At the r2SCAN level, cleavage fracture on a (100) plane decorated with Ge_Mo substitutional defects in Mo (space group Im-3m, cubic) (Γ_Ge = 2.52 nm⁻² (1 per 4 primitive 2D cells), cell charge q = 0, cleaved between atomic planes spaced by 1.58 Å) (remark: this method missed its lab check; r2SCAN probably overstates the clean faces' magnetism) shows a relaxed ΔW_sep per Ge atom (bulk-to-surface E_seg, negative if embrittling) of -2.00 eV and a relative change in relaxed cleavage energy compared with the pristine crystal of -11.9 %.